Calculated properties

We ran DFT-r2SCAN on an O atom (bonded to 1 In and 2 Zn; to 2 In and 2 Zn without the defect; 2.21 Å from the defect) at interstitial H (charge -1; as a hydroxyl; nearest metals In at 2.5 Å, Zn at 2.6 Å, In at 2.8 Å, Zn at 2.8 Å and Zn at 2.8 Å) in amorphous InGaZnO4 of low density (4.75 g/cm³) (remark: not checked against measurements; a learned potential made the glass; metals trap two of the electrons, and in HSE06 such forms are almost never as stable as charge +1; includes a lasting rearrangement of the glass; without the cell's charged background, about 0.2 eV higher per unit of positive charge; with the core hole its sign may differ) and found that its initial-state oxygen 1s core-electron binding energy minus its mean value in the film without defects is 0.29 eV and its defect-induced initial-state shift in the O 1s binding energy of the same atom is 0.10 eV. When an O atom (neighbours Ga at 1.85 Å (which has 5 O), In at 2.10 Å (5 O), In at 2.15 Å (6 O), Zn at 2.38 Å (5 O)) in amorphous multicomponent oxide with In, Ga and Zn cations in a mole ratio of 1:1:2 (quenched structure 5, no defects) is calculated with DFT-r2SCAN (remark: not checked against measurements; a learned potential made the glass), the initial-state oxygen 1s core-electron binding energy minus its mean value in the film without defects is -0.15 eV. We ran DFT-r2SCAN on an O atom (bonded to 3 In; 2.10 Å from the defect) at an O vacancy (charge +2; the missing O was bonded to 3 In and 1 Zn; nearest metals In at 2.1 Å, Zn at 2.5 Å, In at 2.6 Å, In at 2.6 Å and In at 3.5 Å) in amorphous In-Zn-O with In:Zn = 1:1 (remark: not checked against measurements; a learned potential made the glass; includes a lasting rearrangement of the glass; without the cell's charged background, about 0.2 eV higher per unit of positive charge; with the core hole its sign may differ) and found that its initial-state oxygen 1s core-electron binding energy minus its mean value in the film without defects is -0.55 eV and its defect-induced initial-state shift in the O 1s binding energy of the same atom is -0.30 eV. We ran DFT-r2SCAN on an O atom (bonded to 2 Ga and 1 Zn; 4.00 Å from the defect) at interstitial H (charge -1; as a hydroxyl; nearest metals Zn at 2.4 Å, Zn at 2.5 Å, Zn at 2.6 Å, Zn at 2.8 Å and Ga at 2.8 Å) in amorphous Ga-Zn-O with Ga:Zn = 2:1 (remark: not checked against measurements; a learned potential made the glass; metals trap two of the electrons, and in HSE06 such forms are almost never as stable as charge +1; includes a lasting rearrangement of the glass; without the cell's charged background, about 0.2 eV higher per unit of positive charge; with the core hole its sign may differ) and found that its initial-state oxygen 1s core-electron binding energy minus its mean value in the film without defects is -0.26 eV and its defect-induced initial-state shift in the O 1s binding energy of the same atom is 0.21 eV. We ran DFT-r2SCAN on an O atom (bonded to 1 In and 2 Ga; 2.62 Å from the defect) at an O vacancy holding one H (charge +1; as H on metal; the missing O was bonded to 2 In and 2 Ga; nearest metals In at 2.0 Å, Ga at 2.3 Å, In at 2.3 Å, Ga at 2.4 Å and In at 2.9 Å) in amorphous multicomponent oxide with In, Ga and Zn cations in a mole ratio of 3:2:1 (remark: not checked against measurements; a learned potential made the glass; without the cell's charged background, about 0.2 eV higher per unit of positive charge; with the core hole its sign may differ) and found that its initial-state oxygen 1s core-electron binding energy minus its mean value in the film without defects is 0.03 eV and its defect-induced initial-state shift in the O 1s binding energy of the same atom is 0.17 eV. We ran DFT-r2SCAN on an O atom (bonded to 3 In and 1 Zn; 3.26 Å from the defect) at an O vacancy holding one H (charge +1; as H on metal; the missing O was bonded to 3 In and 1 Zn; nearest metals Zn at 1.9 Å, In at 2.2 Å, In at 2.4 Å, In at 2.6 Å and In at 3.5 Å) in amorphous multicomponent oxide with In, Ga and Zn cations in a mole ratio of 2:1:1 (remark: not checked against measurements; a learned potential made the glass; without the cell's charged background, about 0.2 eV higher per unit of positive charge; with the core hole its sign may differ) and found that its initial-state oxygen 1s core-electron binding energy minus its mean value in the film without defects is -0.04 eV and its defect-induced initial-state shift in the O 1s binding energy of the same atom is -0.01 eV. When an O atom (bonded to 3 Ga; 2.30 Å from the defect) at interstitial H (charge -1; as a hydroxyl; nearest metals Ga at 2.4 Å, Ga at 2.4 Å, Ga at 2.8 Å, Ga at 3.2 Å and Ga at 3.4 Å) in amorphous form of Ga2O3 is calculated with DFT-r2SCAN (remark: not checked against measurements; a learned potential made the glass; metals trap two of the electrons, and in HSE06 such forms are almost never as stable as charge +1; includes a lasting rearrangement of the glass; without the cell's charged background, about 0.2 eV higher per unit of positive charge; with the core hole its sign may differ), the initial-state oxygen 1s core-electron binding energy minus its mean value in the film without defects is -0.32 eV and the defect-induced initial-state shift in the O 1s binding energy of the same atom is -0.89 eV. We ran DFT-r2SCAN on an O atom (bonded to 3 In; 3.08 Å from the defect) at interstitial H (charge -1; as H on metal; nearest metals In at 1.9 Å, In at 2.3 Å, Zn at 2.6 Å, Zn at 2.9 Å and In at 3.2 Å) in amorphous In-Zn-O with In:Zn = 5:1 (remark: not checked against measurements; a learned potential made the glass; usually not the lowest form at this charge; without the cell's charged background, about 0.2 eV higher per unit of positive charge; with the core hole its sign may differ) and found that its initial-state oxygen 1s core-electron binding energy minus its mean value in the film without defects is 0.02 eV and its defect-induced initial-state shift in the O 1s binding energy of the same atom is 0.05 eV. We ran DFT-r2SCAN on an O vacancy (charge +2) in amorphous multicomponent oxide with In, Ga and Zn cations in a mole ratio of 3:1:1 (remark: not checked against measurements; a learned potential made the glass; without the cell's charged background, about 0.2 eV higher per unit of positive charge; with the core hole its sign may differ; some sites aren't minima in HSE06; some sites include a lasting rearrangement of the glass) and found that its O 1s core-level shift ΔEB in the initial-state approximation, averaged over all O within 4 Å of the defect and referenced to those atoms without the defect (mean value for 16 sites) is 0.21 eV, its lowest of 16 per-site averages of the initial-state O 1s XPS binding energy shift for oxygen within 4 Å of the defect, with respect to the same atoms in its absence is -0.02 eV and its maximum over 16 defect sites of the mean initial-state O 1s core-level binding-energy shift of O atoms within 4 Å of the defect, relative to the same atoms without the defect is 0.42 eV. We ran DFT-r2SCAN on an O atom (bonded to 2 In and 2 Zn; 2.80 Å from the defect) at an O vacancy holding one H (charge +1; as H on metal; the missing O was bonded to 2 In and 2 Zn; nearest metals Zn at 2.0 Å, Zn at 2.1 Å, In at 2.1 Å, In at 2.4 Å and Zn at 3.4 Å) in amorphous In-Zn-O with In:Zn = 1:2 (remark: not checked against measurements; a learned potential made the glass; without the cell's charged background, about 0.2 eV higher per unit of positive charge; with the core hole its sign may differ) and found that its initial-state oxygen 1s core-electron binding energy minus its mean value in the film without defects is -0.35 eV and its defect-induced initial-state shift in the O 1s binding energy of the same atom is 0.19 eV. We ran DFT-r2SCAN on an O atom (bonded to 2 Ga and 2 Zn; 3.64 Å from the defect) at an O vacancy (charge +2; the missing O was bonded to 2 Ga and 2 Zn; nearest metals Ga at 2.2 Å, Ga at 2.4 Å, Zn at 2.5 Å, Zn at 2.7 Å and Ga at 3.0 Å) in amorphous Ga-Zn-O with Ga:Zn = 5:1 (remark: not checked against measurements; a learned potential made the glass; includes a lasting rearrangement of the glass; without the cell's charged background, about 0.2 eV higher per unit of positive charge; with the core hole its sign may differ) and found that its initial-state oxygen 1s core-electron binding energy minus its mean value in the film without defects is 0.76 eV and its defect-induced initial-state shift in the O 1s binding energy of the same atom is 0.39 eV. We ran DFT-r2SCAN on an O atom (neighbours Zn at 1.95 Å (which has 4 O), Ga at 1.99 Å (5 O), In at 2.10 Å (5 O)) in amorphous multicomponent oxide with In, Ga and Zn cations in a mole ratio of 4:2:3 (quenched structure 2, no defects) (remark: not checked against measurements; a learned potential made the glass) and found that its initial-state oxygen 1s core-electron binding energy minus its mean value in the film without defects is 0.22 eV. We ran DFT-r2SCAN on an O atom (bonded to 1 Ga and 3 Zn; 3.01 Å from the defect) at an O vacancy holding one H (charge +1; as H on metal; the missing O was bonded to 4 Zn; nearest metals Zn at 2.1 Å, Zn at 2.3 Å, Zn at 2.4 Å, Zn at 2.6 Å and Zn at 3.3 Å) in amorphous In-Ga-Zn oxide (In:Ga:Zn = 1:1:4) (remark: not checked against measurements; a learned potential made the glass; includes a lasting rearrangement of the glass; without the cell's charged background, about 0.2 eV higher per unit of positive charge; with the core hole its sign may differ) and found that its initial-state oxygen 1s core-electron binding energy minus its mean value in the film without defects is 0.43 eV and its defect-induced initial-state shift in the O 1s binding energy of the same atom is 0.44 eV. When an O atom (bonded to 4 Zn; 3.09 Å from the defect) at an O vacancy (charge 0; the missing O was bonded to 4 Zn; nearest metals Zn at 1.7 Å, Zn at 1.9 Å, Zn at 2.1 Å, Zn at 2.8 Å and Zn at 2.9 Å) in amorphous In-Zn-O with In:Zn = 1:5 is calculated with DFT-r2SCAN (remark: not checked against measurements; a learned potential made the glass; it may ionize in a larger cell; with the core hole its sign may differ), the initial-state oxygen 1s core-electron binding energy minus its mean value in the film without defects is -0.23 eV and the defect-induced initial-state shift in the O 1s binding energy of the same atom is 0.08 eV. When an O atom (bonded to 1 In and 2 Ga; 3.52 Å from the defect) at an O vacancy (charge +2; the missing O was bonded to 1 Ga and 3 Zn; nearest metals Zn at 2.2 Å, Zn at 2.4 Å, Ga at 2.7 Å, Zn at 2.9 Å and In at 3.5 Å) in amorphous multicomponent oxide with In, Ga and Zn cations in a mole ratio of 1:2:1 is calculated with DFT-r2SCAN (remark: not checked against measurements; a learned potential made the glass; without the cell's charged background, about 0.2 eV higher per unit of positive charge; with the core hole its sign may differ), the initial-state oxygen 1s core-electron binding energy minus its mean value in the film without defects is -0.34 eV and the defect-induced initial-state shift in the O 1s binding energy of the same atom is -0.05 eV. We ran DFT-r2SCAN on an O atom (bonded to 2 Ga and 2 Zn; 2.07 Å from the defect) at interstitial H (charge +1; as a hydroxyl; nearest metals Zn at 2.4 Å, Zn at 2.5 Å, Ga at 2.6 Å, Zn at 2.7 Å and In at 2.7 Å) in amorphous multicomponent oxide with In, Ga and Zn cations in a mole ratio of 1:3:2 (remark: not checked against measurements; a learned potential made the glass; without the cell's charged background, about 0.2 eV higher per unit of positive charge; with the core hole its sign may differ) and found that its initial-state oxygen 1s core-electron binding energy minus its mean value in the film without defects is 0.52 eV and its defect-induced initial-state shift in the O 1s binding energy of the same atom is 0.24 eV. When an O atom (bonded to 2 In and 2 Ga; 2.45 Å from the defect) at an O vacancy holding one H (charge -1; as H on metal; the missing O was bonded to 3 In and 1 Ga; nearest metals In at 1.6 Å, In at 1.7 Å, In at 2.5 Å, In at 3.3 Å and In at 3.4 Å) in amorphous In-Ga-Zn oxide (In:Ga:Zn = 4:1:1) is calculated with DFT-r2SCAN (remark: not checked against measurements; a learned potential made the glass; it may ionize in a larger cell; metals trap two of the electrons, and in HSE06 such forms are almost never as stable as charge +1; without the cell's charged background, about 0.2 eV higher per unit of positive charge; with the core hole its sign may differ), the initial-state oxygen 1s core-electron binding energy minus its mean value in the film without defects is 0.17 eV and the defect-induced initial-state shift in the O 1s binding energy of the same atom is -0.42 eV. We ran DFT-r2SCAN on an O atom (bonded to 1 In and 2 Ga; 3.23 Å from the defect) at interstitial H (charge -1; as a hydroxyl; nearest metals Ga at 2.7 Å, Zn at 2.7 Å, In at 2.9 Å, In at 2.9 Å and In at 3.1 Å) in amorphous multicomponent oxide with In, Ga and Zn cations in a mole ratio of 2:2:1 (remark: not checked against measurements; a learned potential made the glass; metals trap two of the electrons, and in HSE06 such forms are almost never as stable as charge +1; without the cell's charged background, about 0.2 eV higher per unit of positive charge; with the core hole its sign may differ) and found that its initial-state oxygen 1s core-electron binding energy minus its mean value in the film without defects is -0.10 eV and its defect-induced initial-state shift in the O 1s binding energy of the same atom is 0.03 eV. We ran DFT-r2SCAN on an O atom (bonded to 3 In and 1 Zn; 2.96 Å from the defect) at interstitial H (charge -1; as H on metal; nearest metals Zn at 1.7 Å, In at 1.9 Å, In at 2.9 Å, Zn at 3.1 Å and In at 3.5 Å) in amorphous In-Ga-Zn oxide (In:Ga:Zn = 5:1:3) (remark: not checked against measurements; a learned potential made the glass; usually not the lowest form at this charge; includes a lasting rearrangement of the glass; without the cell's charged background, about 0.2 eV higher per unit of positive charge; with the core hole its sign may differ) and found that its initial-state oxygen 1s core-electron binding energy minus its mean value in the film without defects is -0.04 eV and its defect-induced initial-state shift in the O 1s binding energy of the same atom is 0.09 eV. We ran DFT-r2SCAN on an O atom (bonded to 1 In, 2 Ga and 1 Zn; 3.33 Å from the defect) at an O vacancy holding one H (charge -1; as H on metal; the missing O was bonded to 2 In, 1 Ga and 1 Zn; nearest metals Zn at 1.9 Å, In at 2.0 Å, In at 2.5 Å, Ga at 2.6 Å and Zn at 3.2 Å) in amorphous multicomponent oxide with In, Ga and Zn cations in a mole ratio of 2:1:2 (remark: not checked against measurements; a learned potential made the glass; metals trap two of the electrons, and in HSE06 such forms are almost never as stable as charge +1; without the cell's charged background, about 0.2 eV higher per unit of positive charge; with the core hole its sign may differ) and found that its initial-state oxygen 1s core-electron binding energy minus its mean value in the film without defects is 0.09 eV and its defect-induced initial-state shift in the O 1s binding energy of the same atom is -0.10 eV. We ran DFT-r2SCAN on an O atom (bonded to 3 Zn; 3.12 Å from the defect) at interstitial H (charge -1; as a hydroxyl; nearest metals Zn at 2.5 Å, Ga at 2.6 Å, Zn at 2.6 Å, Zn at 2.6 Å and Zn at 2.6 Å) in amorphous Ga-Zn-O with Ga:Zn = 1:1 (remark: not checked against measurements; a learned potential made the glass; it may ionize in a larger cell; metals trap two of the electrons, and in HSE06 such forms are almost never as stable as charge +1; includes a lasting rearrangement of the glass; without the cell's charged background, about 0.2 eV higher per unit of positive charge; with the core hole its sign may differ) and found that its initial-state oxygen 1s core-electron binding energy minus its mean value in the film without defects is -0.76 eV and its defect-induced initial-state shift in the O 1s binding energy of the same atom is -0.14 eV. We ran DFT-r2SCAN on an O atom (bonded to 1 In, 1 Ga and 1 Zn; 2.85 Å from the defect) at an O vacancy holding one H (charge -1; as H on metal; the missing O was bonded to 2 In and 1 Ga; nearest metals Ga at 1.8 Å, In at 2.2 Å, In at 2.4 Å, Ga at 3.4 Å and Zn at 3.5 Å) in amorphous multicomponent oxide with In, Ga and Zn cations in a mole ratio of 3:1:2 (remark: not checked against measurements; a learned potential made the glass; it may ionize in a larger cell; metals trap two of the electrons, and in HSE06 such forms are almost never as stable as charge +1; without the cell's charged background, about 0.2 eV higher per unit of positive charge; with the core hole its sign may differ) and found that its initial-state oxygen 1s core-electron binding energy minus its mean value in the film without defects is -0.01 eV and its defect-induced initial-state shift in the O 1s binding energy of the same atom is -0.24 eV. When an O atom (bonded to 2 In and 2 Ga; to 3 In and 1 Ga without the defect; 3.42 Å from the defect) at an O vacancy (charge 0; the missing O was bonded to 3 In and 1 Ga; nearest metals In at 1.7 Å, In at 2.0 Å, Ga at 2.2 Å, In at 2.7 Å and Ga at 3.3 Å) in amorphous In-Ga oxide (In:Ga = 2:1) is calculated with DFT-r2SCAN (remark: not checked against measurements; a learned potential made the glass; includes a lasting rearrangement of the glass; with the core hole its sign may differ), the initial-state oxygen 1s core-electron binding energy minus its mean value in the film without defects is 0.42 eV and the defect-induced initial-state shift in the O 1s binding energy of the same atom is 0.51 eV. When an O atom (bonded to 4 Zn; 3.83 Å from the defect) at interstitial H (charge -1; as H on metal; nearest metals Zn at 1.7 Å, Zn at 1.7 Å, Zn at 2.6 Å, Zn at 2.6 Å and Zn at 2.7 Å) in amorphous In-Zn oxide (In:Zn = 1:3) is calculated with DFT-r2SCAN (remark: not checked against measurements; a learned potential made the glass; usually not the lowest form at this charge; without the cell's charged background, about 0.2 eV higher per unit of positive charge; with the core hole its sign may differ), the initial-state oxygen 1s core-electron binding energy minus its mean value in the film without defects is 0.38 eV and the defect-induced initial-state shift in the O 1s binding energy of the same atom is -0.04 eV.